DFT results

amorphous SiO2 surface with 4.1 OH groups per nm², band of the O-H stretch of OH bonded to Si (one mode per cell) at the reacting site after the step O-H* + (O)2Hf(C5H5)(NMe2)* → (O)3Hf(C5H5)* + HNMe2 (earlier: HfCp(NMe2)3 binds at O-H and loses NMe2 as HNMe2, then the grafted group loses NMe2 as HNMe2 to another O-H), 1.5 nm² per periodic cell / rev-vdW-DF2 (remark: such values missed their lab check in r2SCAN+rVV10; one small patch, and a learned potential made the glass; the product may have lower forms) / harmonic wavenumber: 3690 cm-1
clean m-HfO2(-111) surface with an adsorbed Nb_5 cluster, most favorable adsorption geometry found, cluster unreacted with the surface / rev-vdW-DF2 (remark: the same calculation in r2SCAN+rVV10 missed its lab check; the program warned about an electronic state) / binding energy per atom against free atoms (positive if bound): 5.43 eV